According to r²SCAN with HSE06 band edges, C on S's site in Zn4SeS3 in P-43m (an ordered alloy) (remark: such peaks were too low in GaN) has an emission peak energy for radiative hole capture in charge state -2 of 1.37 eV.

At the r2SCAN meta-GGA level, Ir on Mg's site in MgZnO2 in Pmc21 (an ordered alloy) (remark: this charge state isn't settled) shows a nearest-neighbour Ir–O distance, charge state -1 of 1.93 Å and a displacement of Ir from the lattice site in charge state -1 of 0.75 Å.

According to ωB97X-D3(BJ), the homogeneous gas reaction in which RhCl3 oxidatively adds CH3CH2I to afford Rh(C2H5)Cl3I (remark: a ground state's spin is unsure) has a S(TS) − S(separated reactants) at 298 K and 1 bar on the triplet path of -161.5 J/(mol K) and a ΔE_ZPE (triplet TS minus separated reactants) of -1.4 kJ mol⁻¹.

According to HSE06 hybrid DFT, Mg on Al's site next to Mg on Al's site in α-Al2O3 in R-3c (charge 0, spin 1, about Ci symmetry) has a N↑ − N↓ summed over all Al atoms of -0.03 electrons, a N↑ − N↓ summed over all Mg atoms of 0.01 electrons and a N↑ − N↓ summed over all O atoms of 2.02 electrons.

At the r2SCAN meta-GGA level, N(i) in CoSi (cobalt monosilicide) in P2_13, #198 (most stable site, N next to 2 Si and 3 Co) shows a smallest ħω of the three localized N modes in a rigid host lattice of 51 meV, a second-lowest of the three local vibrational mode energies of N (host atoms fixed) of 85 meV and a highest N vibrational frequency ħω in the rigid-lattice approximation of 115 meV.

According to optB88-vdW//rev-vdW-DF2, the HI adsorbate on the Rh(111) slab with a pre-existing adlayer of 1.9 Cp rings/nm² (1.57 nm² cell) (remark: the same calculation in rev-vdW-DF2 missed its lab check on clean surfaces) has an adsorption energy (negative values indicate binding) of -0.64 eV.

According to rev-vdW-DF2, the band of the Si-O stretch of OH bonded to Si (the lower in wavenumber of 2 such; one mode per cell) at the reacting site before the step O-Hf(C5H5)(NMe2)2* → O-HfH(C5H5)(NMe2)* + MeN=CH2 (earlier: HfCp(NMe2)3 binds at O-H and loses NMe2 as HNMe2) on alpha-cristobalite SiO2 (101) surface carrying 4.9 × 10¹⁴ single silanols/cm² (1.6 nm² cell) has an average bond length for the stretching mode of 1.648 Å.

According to RPBE, C diffusion along the Σ3 (112)[1-10] symmetric tilt grain boundary in fcc Cu (remark: the same calculation in r2SCAN missed its lab check) has a segregation energy relative to the most stable site in bulk Cu (negative = favourable) of -0.40 eV.

At the r²SCAN on r²SCAN+rVV10 geometries level, (Al_Zr, V_O) defect pair at the 180° domain wall parallel to (010) in the polar orthorhombic Pca2₁ phase of ZrO2 (with the tetragonal pattern reversed and the polar layers in register, which is locally Pbca, charge +1, defect at (0, 0, 0) and (-0.25, -0.25, -0.25) of the non-polar parent's cell, 3-fold O site, one defect per 54 Å² of wall, wall moving with oxygen crossing the cation plane) (remark: not checked against measurements) shows an intrinsic domain-wall motion barrier (no defect) for the same wall area of 0.688 eV.

At the rev-vdW-DF2 level, the band of the rock of CH2 bonded to C and Ir (mixed with the rock of CH3 bonded to C; one mode per cell) at the reacting site before the step ZnEt* → Zn* + Et* (earlier: ZnEt2 dissociates at its bond to Et) on clean Ir(111) (1.0 nm² cell) (remark: such values missed their lab check in r2SCAN+rVV10) shows a vibrational frequency in the harmonic approximation of 647 cm-1.

According to PBEsol at r²SCAN's lattice, the Zr(Y)-Al(Y) complex in C-type yttria (charge +1, C1 symmetry) (remark: the structure may be metastable in r2SCAN) has a mean Al–O distance (defect Al to 3 O neighbours) of 1.846 Å.

At the binary-encounter-Bethe (BEB) theory on G0W0 levels//ωB97X-D3(BJ) level, gaseous NbF (name: niobium monofluoride) (remark: not checked against measurements) shows a Maxwellian-averaged ionization rate coefficient at an electron temperature of 2 eV of 1.1e-15 m³/s, a Maxwellian-averaged ionization rate coefficient at an electron temperature of 3 eV of 5.4e-15 m³/s, a Maxwellian-averaged ionization rate coefficient at an electron temperature of 5 eV of 2.2e-14 m³/s and a Maxwellian-averaged ionization rate coefficient at an electron temperature of 10 eV of 7.7e-14 m³/s.

At the HSE06 on r²SCAN geometries level, an O atom (bonded to 3 In and 1 Ga; 2.59 Å from the defect) (the lower in coupling of 2 such) at an O vacancy holding two H (charge 0; as two H on metals; the missing O was bonded to 1 In and 2 Ga; nearest metals Ga at 1.9 Å, Ga at 2.0 Å, In at 2.5 Å, In at 3.1 Å and In at 3.3 Å) in amorphous indium gallium oxide with an atomic In:Ga ratio of 2:1 (remark: such values missed their lab check; a learned potential made the glass) shows a ¹⁷O quadrupolar coupling constant C_Q of -3.18 MHz.

At the LC-ωPBE level, Si_2O≡Si dangling bond near the Si(001)/HfO2 interface (0.6 Å into the Si from interface 2, the lower (001) face of Si against HfO2, total charge 0, reaction: Si• + HCl → Si-Cl + H) (remark: one path at one site in one model; the released atom ends up bonded, not free; not checked against measurements) shows an E_FS − E(DB⁰) − E(HCl, gas) of -0.01 eV.

At the rev-vdW-DF2 level, tmm adsorbed on Al/Cu-terminated η2-CuAl(001) (axes b < c < a) (tmm: trimethylenemethane) shows a minimum bond length from adsorbed-species carbon to surface aluminum of 2.10 Å and a length of the longest C-C bond within the adsorbed species of 1.45 Å.

According to BEEF-vdW on rev-vdW-DF2 geometries, an ordered monolayer of the alcohol C8H18O (R-OH → RO* + ½ H2, R = octyl) on clean Mo(110) (remark: not checked against measurements; a small difference, which magnifies errors) has a reaction energy ΔE_r per molecule inserted into the monolayer (from 3.58 to 4.09 molecules/nm², negative if downhill) of -2.0 eV and a reaction energy ΔE_r per molecule inserted into the monolayer (from 4.09 to 4.77 molecules/nm², negative if downhill) of -1.4 eV.

At the HSE06 ΔSCF level, a Si atom (bonded to 1 H at 1.78 Å and 4 C at 1.89 to 1.95 Å; bonded to the added H; 6.8 Å into the 4H-SiC from the interface) at interstitial H (charge -1; 6.8 Å into the 4H-SiC from the interface) in a stack of nitrided SiO2 film on a 4H-SiC(11-20) substrate (remark: atoms' shifts narrowly missed their lab check; one small model of the interface; the frozen core made Si's shifts 12% too large in test molecules) shows a defect-induced shift in the Si 2p binding energy of the same atom of -0.57 eV.

At the r²SCAN+rVV10 + harmonic transition-state theory on rescaled r²SCAN geometries and vibrations level, O migration by the interstitial mechanism in NbSi2 in P6222 (in the slowest direction, along [001]) (remark: not checked against measurements; reaching this path from the most stable site may cost more) shows a log10 of the diffusion coefficient in m²/s at 100 °C of -18.4, a log10 of the diffusion coefficient in m²/s at 400 °C of -13.1, a log10 of the diffusion coefficient in m²/s at 800 °C of -10.6, an Arrhenius activation energy E_a of diffusion at 400 °C of 0.89 eV and a log₁₀ of the diffusivity prefactor in m²/s at 400 °C of -6.5.

At the rev-vdW-DF2 level, an ordered monolayer of the thiol C11H22S (R-SH → RS* + ½ H2, R = undec-10-enyl) on bare (110)-oriented RuAl surface (5.32 molecules per nm², 2 per cell) (remark: r2SCAN+rVV10's magnetism here may be an artefact) shows a number of gauche defects in the tails of 0 per cell, a mean number of surface anchoring bonds of 2 per molecule and an average length of the bonds between the molecule's sulfur and surface ruthenium of 2.35 Å.

At the DFT (PBEsol) level, a 5-atom Bi cluster on Pt(111) (lowest form found, unreacted with the surface) (remark: the same calculation in r2SCAN+rVV10 missed its lab check; a larger cell may hold a lower, longer shape) shows an energy released per atom when isolated adatoms aggregate into the cluster (positive if exothermic) of -0.42 eV, a detachment energy of one atom to an isolated adatom of -0.79 eV, an E_bind per atom, free-atom reference (positive = stable) of 4.37 eV and an energy required to break up into separate 3- and 2-atom clusters on the surface of -0.78 eV.

At the r²SCAN+rVV10//rev-vdW-DF2 level, the reaction Al(C2H5)3* → Al(C2H5)2* + C2H5* on Al/Ir-terminated IrAl(110) precovered with 6.8 Cl per nm² (1.02 nm² cell) (remark: the same calculation in rev-vdW-DF2 missed its lab check on clean surfaces' barriers; an adsorbed state may be short-lived; it may split as it lands; the saddle is mainly another motion than the bond's breaking) shows a forward barrier E_a,fwd, referenced to the adsorbed reactant of 0.39 eV.

At the PBEsol (partly with r²SCAN force constants) + T-matrix and Boltzmann transport level, As(N) in beta-silicon nitride (6h N site, charge -2, As relaxed off the site, no free-carrier scattering, 1e20 defects/cm³, 300 K, relaxation-time approximation) (remark: the same calculation in r2SCAN missed its lab check on dopants that give free carriers; the defect's scattering is probably a little low; may not be converged in the phonon mesh; this method makes the pure crystal's conductivity far too high) shows a frequency up to which the spectral thermal conductivity integrates to 50% of κ_lat of 2.5 THz and a MFP below which phonons contribute 50% of the lattice thermal conductivity of 270 nm.

According to r2SCAN meta-GGA, an O atom (bonded to 2 In and 1 Ga; to 2 In and 2 Ga without the defect; 2.48 Å from the defect) at an O vacancy holding two H (charge +2; as one H on metal and a hydroxyl; the missing O was bonded to 2 Ga; nearest metals Ga at 1.8 Å, Ga at 2.0 Å, Ga at 2.7 Å, In at 3.3 Å and In at 3.5 Å) in amorphous indium gallium oxide with an atomic In:Ga ratio of 1:2 (remark: such values missed their lab check; a learned potential made the glass) has a ¹⁷O quadrupolar coupling constant C_Q of -3.48 MHz and a quadrupole asymmetry parameter η of 0.77.

At the r²SCAN on HSE06 geometries level, P on Ge's site next to Y on Ge's site in alpha-quartz GeO2 in P3121 (charge +1, spin 1/2, about C1 symmetry, nucleus: O with 1 Ge at 1.81 Å and 1 Y at 2.48 Å, with the most spin) (remark: a lower, rearranged state exists) shows a ¹⁷O quadrupole coupling constant of -13.2 MHz and a net spin within the atom's Voronoi cell of 0.872 electrons.